| Crystal | Case | Theory | Remark | EB(O 1s) (EF = 0, calibrated to one experimental line) [eV] |
|---|---|---|---|---|
| Mo(110), with half a layer of O in threefold hollows (2×1) | surface O atom (bonded to 3 Mo, and to Hf of the adsorbate; 0.2 Å above the adsorbate-free surface's top heavy atom; one of 2 alike) beside reacted HfCp(NMe2)3 (split into C9H17HfN2 (on Mo and O) and C2H6N (on Mo)), coverage 0.89 per nm² | PBEsol ΔSCF on r2SCAN+rVV10 geometries | its lab check passed, but had no case like this; other products may be lower | 530.99 |
| pristine rhodium (111) substrate | O atom (bonded to 3 Rh of the surface) of reacted RuO4 (split into O3Ru (on Rh) and O (on Rh)), coverage 1.01 × 10¹⁴ cm⁻² | PBEsol ΔSCF on r2SCAN+rVV10 geometries | its lab check passed, but had no case like this; other products may be lower | 530.21 |